First-principles data

| Compound | Functional | Remark | Result |
|---|---|---|---|
| Cu₂CdSnTe₄(001)/Ge(100) | r²SCAN+rVV10 | - | work of separation 0.919 J/m²; shortest distance across 2.42 Å; interface dipole 0.165 eV |
| P-3m1 La2O3(01-11) on P63mc AlN(11-20) | r²SCAN+rVV10 | - | work of separation 2.39 J/m²; shortest distance across 1.83 Å; interface dipole -1.78 eV |
| Zr(0001)/PdSb₂(100) | r²SCAN+rVV10 | - | work of separation 2.76 J/m²; shortest distance across 2.79 Å; contact potential -0.263 eV |
| CoF₂(100)/LiOH(001) | r²SCAN+rVV10 | - | work of separation 0.170 J/m²; shortest distance across 1.90 Å; interface dipole 0.345 eV |
| monoclinic ZrO₂(110)/BaSiO₃(001) | r²SCAN+rVV10 | - | work of separation 1.25 J/m²; shortest distance across 2.20 Å; interface dipole 1.78 eV |
| PrPt₂(100)/hexagonal Co(10-10) | r²SCAN+rVV10 | - | work of separation 3.31 J/m²; shortest distance across 2.40 Å; contact potential -0.515 eV |
| Bi₂GeO₅(110)/CdSiAs₂(110) | r²SCAN+rVV10 | - | work of separation 1.24 J/m²; shortest distance across 1.62 Å; interface dipole -1.85 eV |
| RuB₂(001)/tetragonal MoO₂(100) | r²SCAN+rVV10 | - | work of separation 1.50 J/m²; shortest distance across 2.06 Å; contact potential -2.62 eV |
| AuZn(110)/Nb(110) | r²SCAN+rVV10 | - | work of separation 3.71 J/m²; shortest distance across 2.71 Å; contact potential 0.254 eV |
| Sr(10-10)/Lu₂Si₂O₇(110) | r²SCAN+rVV10 | this method failed a lab check: work of separation | work of separation 0.751 J/m² |
| Mo₃B₂(110)/As(0001) | r²SCAN+rVV10 | - | work of separation 3.11 J/m²; shortest distance across 2.45 Å; contact potential 0.462 eV |
| LaH₂(111)/Mg(0001) | r²SCAN+rVV10 | - | work of separation 1.08 J/m²; shortest distance across 2.10 Å; contact potential -1.24 eV |
| Ir(111) bonded to TiO2-terminated SrTiO₃(001) | r²SCAN+rVV10 | this method failed a lab check: a work of adhesion's change between two substrates | work of separation 1.52 J/m²; work of adhesion (at most twice the metal's surface energy) 1.52 J/m²; contact angle 118 degrees |
| P-6m2 GaSe(0001) on P-3m1 AgScSe2(10-10) | r²SCAN+rVV10 | - | work of separation 0.245 J/m²; shortest distance across 3.62 Å; interface dipole -0.185 eV |
| Fm-3m LiF(100) on F-43m BAs(110) | r²SCAN+rVV10 | - | work of separation 0.225 J/m²; shortest distance across 2.99 Å; interface dipole -0.308 eV |
| Nb₃Te(111)/LiGa(111) | r²SCAN+rVV10 | - | work of separation 2.61 J/m²; shortest distance across 2.66 Å; contact potential 0.466 eV |